Computed values

r²SCAN+rVV10 gives ScInSn2Cl8 [P-1] a zz component of the Sc electric-field-gradient tensor in its principal axis system of 2.25 ×10²¹ V/m², a (V_xx − V_yy)/V_zz at the Sc site of 0.66, an absolute value of eQV_zz/h at the scandium nucleus of 12.0 MHz, a highest NQR transition frequency for Sc of 2.45 MHz, a zz component of the In electric-field-gradient tensor in its principal axis system of -4.52 ×10²¹ V/m² and a (V_xx − V_yy)/V_zz at the In site of 0.21. r²SCAN+rVV10 gives Ba2Sr4As3F2 [I4/mmm] an average Bader volume per Ba atom of 31.6 Å³, an average Bader volume per Sr atom of 19.4 Å³, an average Bader volume per As atom of 46.6 Å³ and an average Bader volume per F atom of 14.6 Å³. r2SCAN predicts that Na3AgNp3S8 [R-3m] has a calculated E_g (direct) of 0.53 eV and a calculated E_gap with SO coupling of 0.40 eV. r2SCAN gives ErHPo [P-6m2] an electron effective mass in the ab plane of 0.43 m₀ and an effective mass of electrons along the crystallographic c axis of 0.26 m₀. r2SCAN predicts that Ba5Mo2N7 [P-1] has a single-crystal elastic constant C11 of 101 GPa, a single-crystal elastic constant C12 of 44.2 GPa, a single-crystal elastic constant C13 of 46.5 GPa, a single-crystal elastic constant C22 of 103 GPa, a single-crystal elastic constant C23 of 42.1 GPa and a single-crystal elastic constant C33 of 100 GPa. r2SCAN predicts that CaRhPdP2 [I-4m2] has an average QTAIM charge of Ca of 1.41 e, an average QTAIM charge of Rh of -0.28 e, an average QTAIM charge of Pd of -0.24 e and an average QTAIM charge of P of -0.44 e. r2SCAN gives Hf6Zn6O [Fd-3m] a real dielectric function ε_1(633 nm) of 3.8 and an imaginary part of the dielectric function at 633 nm of 23. r2SCAN predicts that NbPd4Au [C2/m] has a ħω_p of 3.68 eV, a v_F,rms of 3.25 ×10⁵ m/s, a ρλ of 13.1 ×10⁻¹⁶ Ω m², a lowest plasma frequency ω_p of 3.38 eV, a largest principal value of ω_p of 4.19 eV and a resistivity–mean free path product along the best axis of 10.2 ×10⁻¹⁶ Ω m².